DFT results

Formula  Symmetry  System  Functional  Result
PdIn  Pm-3m  Bi substituting for Pd, 1 in 16  r2SCAN+SOC  density of states within about 0.4 eV of the Fermi energy 0.323 states/eV per atom
rhombohedral Ga₄Al₃As₇  R3  -  r2SCAN  calculated max. energy gap near E_F 1.661 eV; calculated gap between the highest occupied and lowest unoccupied levels 1.661 eV
tetragonal V₂MoCr  P4/mmm  neutral vacant Cr site, 32-atom supercell  PBEsol  density of states within about 0.4 eV of the Fermi energy 0.945 states/eV per atom
Mg2AuZn3  R-3m  Cd substituting for Mg, 1 in 8  r2SCAN  density of states within about 0.4 eV of the Fermi energy 0.230 states/eV per atom
tetragonal BaYCuNiO₅  P4mm  Fe at the Cu position, on 1 of 4 sublattice sites  r2SCAN  ΔE_sub -3.84 eV
tetragonal RbCl₂  I4/mmm  (100) slab, thickness t = 4.5 Å  HISS  calculated band gap E_g 4.62 eV
rock-salt NbC  Fm-3m  Mg substituting for Nb, 1 in 16  BEEF-vdW  density of states within about 0.4 eV of the Fermi energy 0.367 states/eV per atom
rhombohedral Pt₃Cu₅  R-3m  Ga at the Pt position, on 1 of 12 sublattice sites  r2SCAN  density of states within about 0.4 eV of the Fermi energy 0.425 states/eV per atom